[r²SCAN+rVV10] stepped Nb(110) surface with a single W adatom at a close-packed step (remark: this method missed its lab check on barriers; the adatom is metastable, as it's lower once it enters or rearranges the surface; the slab's magnetism may be an artefact): migration barrier along the step bottom, by hopping = 0.487 eV
[r2SCAN] near-interface oxygen interstitial in SiO2/4H-SiC(11-20), 1.7 Å into the 4H-SiC from interface 2, bonded to 3 Si at charge +2, bonded to 1 C + 1 Si at charge -2, Fermi level at the VBM of 4H-SiC, against O2 molecules (remark: one site in one model; not checked against measurements): formation energy of the 0 charge state = -1.56 eV
[RPBE//rev-vdW-DF2] dissociation of adsorbed WCl5 into WCl4* and Cl* on Si-terminated WSi2(112) (tetragonal phase) bearing 3.2 N(CH3)2 per nm², lateral cell area: 1.24 nm² (remark: only an estimate, as no saddle converged; the reactant is unbound in this method, so this means little): activation energy from the adsorbed reactant = 0.15 eV
[r²SCAN with HSE06 band edges] zinc-blende AlP in F-43m, Ir on Al's site (remark: spin-orbit coupling matters here, and is left out; less sure for a partly filled d or f shell): double donor level (2+/1+) above Ev = 0.47 eV, double donor level (2+/1+) below Ec = 1.82 eV, donor level (1+/0) above Ev = 1.14 eV, donor level (1+/0) below Ec = 1.14 eV, acceptor level (0/1−) above Ev = 1.64 eV, acceptor level (0/1−) below Ec = 0.64 eV
[LAK on r²SCAN geometries] amorphous Ga-Zn oxide (Ga:Zn = 1:5), O atom (bonded to 4 Zn; 3.70 Å from the defect) at an O vacancy holding one H (charge +1; as H on metal; the missing O was bonded to 1 Ga and 2 Zn; nearest metals Zn at 1.7 Å, Zn at 1.8 Å, Ga at 2.9 Å, Zn at 3.0 Å and Zn at 3.5 Å) (remark: such values missed their lab check; a learned potential made the glass): nuclear quadrupole coupling constant C_Q of ¹⁷O = 2.35 MHz
[HSE06] alpha-quartz silica in P3221, S-C pair (S(O)–C(Si)), charge +1, spin 1/2, about C1 symmetry, nucleus: Si with 3 O at 1.61 Å and 1 S at 2.09 Å, 2.09 Å from the atom with the most spin (remark: the isotropic part lacks core polarization): ²⁹Si a_iso = 27.6 MHz, A_dip(²⁹Si) (A∥ = A_iso + 2A_dip) = 0.39 MHz
[r²SCAN+rVV10] (0001)-oriented 4H-SiC in which every outermost silicon atom carries one hydrogen atom, etch step (*C)3Si• + CH3Cl(g) → (*C)3SiCl + CH3(g) (the dangling bond taking Cl from CH3Cl), 0.98 nm² slab model (remark: on the hexagonally stacked one of this polytype's two terraces): Si–Cl distance of the newly created bond at the product geometry = 2.07 Å
[r2SCAN] amorphous Ga-Zn-O with Ga:Zn = 5:1, Ga atom (bonded to 4 O; 3.70 Å from the defect) at an O vacancy holding one H (charge -1; as H on metal; the missing O was bonded to 2 Ga and 1 Zn; nearest metals Ga at 1.4 Å, Ga at 1.8 Å, Zn at 2.8 Å, Ga at 3.2 Å and Ga at 3.3 Å) (remark: not checked against measurements; a learned potential made the glass; metals trap two of the electrons; without the cell's charged background, about 0.2 eV higher per unit of positive charge; with the core hole its sign may differ): Ga 1s binding energy shift without final-state effects, relative to the Ga average in the defect-free film = -0.25 eV, ΔEB(Ga 1s, initial state) with respect to the same site in the defect-free cell = -0.40 eV
[r2SCAN] Ga2O3 (amorphous), O atom (bonded to 3 Ga; 2.82 Å from the defect) at an O vacancy (charge 0; the missing O was bonded to 3 Ga; nearest metals Ga at 1.4 Å, Ga at 1.8 Å, Ga at 2.2 Å, Ga at 2.8 Å and Ga at 3.0 Å) (remark: such values missed their lab check; a learned potential made the glass): nuclear quadrupole coupling constant C_Q of ¹⁷O = 3.85 MHz, EFG asymmetry parameter η = 0.18
[r²SCAN on HSE06 geometries] hafnium oxide in Pca21, Ti-Mg pair (Ti(Hf)–Mg(Hf)), charge -1, spin 1/2, about C1 symmetry, nucleus: O with 1 Mg at 2.08 Å and 2 Hf at 2.24 to 2.25 Å, with the most spin (remark: this charge is never the stable one; the electron may be partly the host's own; in a test radical the isotropic part was over 25% off the all-electron value): isotropic hyperfine interaction with the oxygen-17 nucleus = -93.2 MHz, A_dip(¹⁷O) (A∥ = A_iso + 2A_dip) = -115 MHz
[r²SCAN+rVV10//rev-vdW-DF2] reaction H2O* + O* → 2 OH* on Al/Cu-terminated η2-CuAl(001) (axes b < c < a) (remark: the same calculation in rev-vdW-DF2 missed its lab check): ETS − EIS, with the reactants adsorbed separately as the initial state = 0.19 eV
[r2SCAN] BN in F-43m, C on N's site next to C on N's site, charge 0 (remark: such values missed their lab check, which had only other elements): initial-state B 1s core-level shift ΔEB with respect to the perfect crystal for the atom at 1.2 Å from the defect centre = -0.60 eV, B 1s ΔBE (initial state, defective minus perfect crystal, 4-atom average at 2.0 Å from the defect center) = -1.03 eV, B 1s ΔBE (initial state, defective minus perfect crystal, 2-atom average at 2.7 Å from the defect center) = 0.13 eV
[r²SCAN+rVV10] bare W(110) surface, surface W atom (bonded to 10 W, and to O and C of the adsorbate; 0.1 Å above the adsorbate-free surface's top heavy atom; one of 2 alike) beside intact adsorbed tricarbonyl(1,3-cyclohexadiene)ruthenium, θ = 0.88 nm⁻² (remark: partly dissociated, with a bond stretched by over 18%): minimum bond distance r_min(W–W) = 2.72 Å, W-W bond length (max) = 3.21 Å, distance from surface W to the bonded O atom of the adsorbate = 2.05 Å, distance from surface W to the bonded C atom of the adsorbate = 2.33 Å
[r2SCAN] amorphous InGaZnO_x (In/Ga/Zn molar ratio 4/1/1), O atom (bonded to 2 In and 1 Ga; 3.93 Å from the defect) at interstitial H (charge -1; as a hydroxyl; nearest metals Ga at 2.5 Å, Ga at 2.5 Å, In at 2.6 Å, In at 2.7 Å and In at 2.8 Å) (remark: not checked against measurements; a learned potential made the glass; the structure isn't a minimum in HSE06; metals trap two of the electrons, and in HSE06 such forms are almost never as stable as charge +1; without the cell's charged background, about 0.2 eV higher per unit of positive charge; with the core hole its sign may differ): O 1s binding energy shift without final-state effects, relative to the O average in the defect-free film = 0.00 eV, ΔEB(O 1s, initial state) with respect to the same site in the defect-free cell = 0.33 eV
[r²SCAN-D4/SMD//B3LYP-D4] HF2⁻-mediated Ti–O bond cleavage in the Ti(OH)3-OSi(OH)3 cluster model of titanium silicate in aqueous solution, pathway with the entering group first bound to the metal, at 1 M etchant with 3 more explicit waters (remark: this method missed its lab check; the change with temperature is unreliable; the metal has fewer neighbors than in many solids, so may react far more easily than its film; the metal may hold too few waters; ωB97M-V's barriers on metals are below measured ones; forms with a further bridge, which can be much lower, were left out): per-bond log10 TST rate (rate in s⁻¹) for 1 M etchant at T = 80 °C = 8.0
[spin-polarized r²SCAN+rVV10 on geometries relaxed without spin] polar o-phase (Pca21) Hf0.5Zr0.5O2(001) capacitor with LaO-terminated LaNiO3(001) top and bottom electrodes shorted together, 8 cation planes thick, ordered alloy, cubic perovskite LaNiO3 strained to fit the film, abrupt single-domain model, polarization counted from cubic fluorite (remark: the same calculation in r2SCAN+rVV10 missed its lab check; the electrode is strained by up to 6.2%; an electrode reconstructed; includes any change in the interface's bonding): electron barrier with polarization pointing away from the electrode minus that with it pointing toward the electrode = 0.36 eV
[HSE06 on r²SCAN geometries] amorphous In-Zn-O with In:Zn = 2:1, In atom (with a share of the trapped electrons; neighbours O at 2.11, 2.17 and 2.18 Å; nearest metal In at 2.99 Å; 1.66 Å from the defect) at an O vacancy (charge 0; the missing O was bonded to 4 In; nearest metals In at 1.7 Å, In at 2.4 Å, In at 2.5 Å, In at 2.8 Å and Zn at 3.7 Å) (remark: such values missed their lab check, which had only other elements; a learned potential made the glass; includes a lasting rearrangement of the glass; the sign means little, as η is near 1): quadrupole coupling constant C_Q of ¹¹⁵In = -319 MHz, EFG asymmetry parameter η = 0.89
[HSE06] tetragonal strontium titanate in I4/mcm, Ag substitutional on Ti (Ag(Ti)), charge -2, spin 1/2, about Ci symmetry, nucleus: Ti with 6 O at 1.80 to 2.02 Å, 3.89 Å from the atom with the most spin, mean of 2 alike (remark: hardly checked against measurements for such a metal; some of the distortion may be the host's own): ⁴⁷Ti hyperfine matrix eigenvalue with the smallest absolute value = -3.02 MHz, ⁴⁷Ti hyperfine matrix eigenvalue with the second-largest absolute value = -3.07 MHz, ⁴⁷Ti principal hyperfine coupling constant (largest in magnitude) = -5.63 MHz, a_iso^core(⁴⁷Ti) = 0.69 MHz
[optB86b-vdW on r²SCAN geometries] VN in P-6m2, Mn migration by the vacancy mechanism, on V's site, paired with a vacancy of V: magnetic moment of Mn in the lowest-energy state = 1.82 μB
[r2SCAN] Ag_Ir at the Σ3 (111)[1-10] STGB in CsCl-type IrAl, 1 solute atom per 0.62 nm² (remark: not checked against measurements): min E_seg vs. substitutional solute in bulk IrAl (E_seg < 0: segregation favored) = -0.94 eV
[B3LYP-D4/C-PCM] first intermediate in the aqueous cleavage of the Si-N bond of Si(NHSiH3)(OH)2-NHSiH3 (a cluster model of silicon nitride) by two HF, 3 further explicit waters, etchant at 1 mol/L, its parts already together, associative path; at this point: adduct: length of the Si–N bond to the leaving group = 1.724 Å, length of the new Si-F bond = 1.705 Å, new bond–leaving group bond angle = 91 deg
[rev-vdW-DF2] reaction Rh(acac)3(g) + 15/16 Si2H6(g) → Rh(s) + 15/8 SiH3OC(CH3)(CHC(CH3)(O))(g) + 9/8 CHCOH(g) + 1.406 C2H4(g) + 9/16 CO2(g), acac: acetylacetonate (remark: this method missed its lab check, putting depositions too far uphill): ΔEel for the reaction = 3.44 eV, Gibbs free energy of reaction at 200 °C and 1 bar partial pressure of each gas = 0.66 eV, Gibbs free energy of reaction at 300 °C and 1 bar partial pressure of each gas = 0.12 eV, Gibbs free energy of reaction at 400 °C and 1 bar partial pressure of each gas = -0.40 eV
[PBEsol (partly with r²SCAN force constants) + T-matrix and Boltzmann transport] indium gallium zinc oxide in R3m, Ba substitutional on In (Ba(In)), orientationally averaged, ordered configuration, -1 charge state, without scattering by free carriers (remark: the same calculation in r2SCAN missed its lab check on dopants that give free carriers; the defect's scattering is probably a little low; the real, disordered material conducts heat much less well): defect concentration giving ΔκL/κL,0 = −10% at 300 K = 3e+19 cm^-3, defect concentration giving ΔκL/κL,0 = −50% at 300 K = 8e+20 cm^-3
[binary-encounter-Bethe (BEB) theory on G0W0 levels//ωB97X-D3(BJ)] gaseous NMe2Pr, name: N,N-dimethylpropylamine (remark: not checked against measurements): Maxwellian EII rate coefficient at kT_e = 2 eV = 4.1e-16 m³/s, Maxwellian EII rate coefficient at kT_e = 3 eV = 3.2e-15 m³/s, Maxwellian EII rate coefficient at kT_e = 5 eV = 2.2e-14 m³/s, Maxwellian EII rate coefficient at kT_e = 10 eV = 1.2e-13 m³/s